An O atom (bonded to 3 In; to 4 In without the defect; 1.74 Å from the defect) at an O vacancy (charge +2; the missing O was bonded to 3 In; nearest metals In at 2.2 Å, In at 2.2 Å, In at 2.7 Å, In at 3.4 Å and In at 3.6 Å) in amorphous In-Ga-Zn oxide (In:Ga:Zn = 3:1:1) was studied in r2SCAN (remark: such values missed their lab check; a learned potential made the glass; includes a lasting rearrangement of the glass), where its quadrupole coupling C_Q of ¹⁷O equals 6.17 MHz and its field-gradient asymmetry η equals 0.66.
Within LAK on r2SCAN geometries, an O atom (bonded to 1 Ga and 2 Zn; 3.39 Å from the defect) at an O vacancy (charge 0; the missing O was bonded to 2 In and 1 Ga; nearest metals Ga at 1.8 Å, In at 1.8 Å, In at 2.7 Å, Ga at 2.9 Å and Zn at 3.3 Å) in low-density amorphous InGaZnO4 (5.53 g/cm³) (remark: such values missed their lab check; a learned potential made the glass) is found to have a quadrupole coupling C_Q of ¹⁷O of 4.29 MHz.
An O atom (bonded to 3 Ga at 1.87 to 1.93 Å) (the lower in coupling of 2 such) in amorphous form of Ga2O3 (melt-quench model no. 1, without defects) was studied in r2SCAN with semicore states (remark: such values missed their lab check; a learned potential made the glass), where its quadrupole coupling C_Q of ¹⁷O equals 5.87 MHz.
An O atom (bonded to 2 In, 1 Ga and 1 Zn at 1.96 to 2.31 Å) in a-In–Ga–Zn–O with cation ratio In:Ga:Zn = 2:3:1 (melt-quench model no. 2, without defects) was studied in LAK on r2SCAN geometries (remark: such values missed their lab check; a learned potential made the glass), where its quadrupole coupling C_Q of ¹⁷O equals 2.87 MHz.